a free-standing (001) film of 6 cation layers cut from monoclinic (P21/c) HfO2 (with 4 H2O taken up on each face per 26 Å² cell) was studied in one-shot HSE06 on r2SCAN+rVV10 orbitals and geometries (remark: not checked against measurements), where its relative energy (references: bulk monoclinic P21/c and free H<sub>2</sub>O, 0 K) equals -181.8 meV per cation.
a free-standing (100) film of 6 cation layers cut from monoclinic (P21/c) ZrO2 (with 4 H2O taken up on each face per 28 Å² cell) was studied in one-shot HSE06 on r2SCAN+rVV10 orbitals and geometries (remark: not checked against measurements), where its relative energy (references: bulk monoclinic P21/c and free H<sub>2</sub>O, 0 K) equals -171.4 meV per cation.
Within PBEsol on r2SCAN+rVV10 geometries, a t-Hf<sub>0.5</sub>Zr<sub>0.5</sub>O<sub>2</sub> (101) slab in vacuum (P42/nmc, 5 cation layers) (indexed on a 3.6 × 3.6 × 5.2 Å cell, Hf and Zr in alternate planes, with 5 H2O taken up on each face per 45 Å² cell) (remark: not checked against measurements) is found to have a relative energy (references: bulk monoclinic P21/c and free H<sub>2</sub>O, 0 K) of -66.1 meV per cation and a ΔE<sub>bulk</sub> of the parent phase relative to the m-phase (P21/c) of 106.6 meV per cation.